orthorhombic CdIn [No. 63]; DFT-r2SCAN; D_calc: 7.83 g cm⁻³; cohesive energy (E_coh): 1.73 eV/atom; DOS at the Fermi level: 0.37 per eV per atom
cubic Na4Li8Sn3Sb [No. 221]; DFT-r2SCAN; D_calc: 3.20 g cm⁻³; signed distance to the hull of all other phases (positive above): 29 meV atom⁻¹; cohesive energy (E_coh): 2.25 eV/atom; DOS at the Fermi level: 0.34 per eV per atom
tetragonal Li2La2Pr4Ga [No. 139]; DFT-PBEsol; D_calc: 5.94 g cm⁻³; signed distance to the hull of all other phases (positive above): 89 meV atom⁻¹; DOS at the Fermi level: 1.30 per eV per atom
CdNiO3 [R-3]; r²SCAN+U+rVV10; D_calc: 6.77 g cm⁻³; signed distance to the hull of all other phases (positive above): 83 meV atom⁻¹
tetragonal MgZnTe2 [No. 122]; r²SCAN+rVV10; D_calc: 4.66 g cm⁻³; signed distance to the hull of all other phases (positive above): 16 meV atom⁻¹; cohesive energy (E_coh): 2.89 eV/atom
Sr3PbS4 [I4/mmm]; r²SCAN+rVV10; D_calc: 4.60 g cm⁻³; signed distance to the hull of all other phases (positive above): 1 meV atom⁻¹; cohesive energy (E_coh): 4.69 eV/atom
hexagonal PaB12 [No. 194]; DFT-r2SCAN; D_calc: 5.69 g cm⁻³; signed distance to the hull of all other phases (positive above): 100 meV atom⁻¹; cohesive energy (E_coh): 6.41 eV/atom; DOS at the Fermi level: 0.20 per eV per atom
Ba3Ni2Ge2H3F [Imm2]; DFT-r2SCAN; D_calc: 5.21 g cm⁻³; signed distance to the hull of all other phases (positive above): 37 meV atom⁻¹; cohesive energy (E_coh): 3.86 eV/atom; DOS at the Fermi level: 0.21 per eV per atom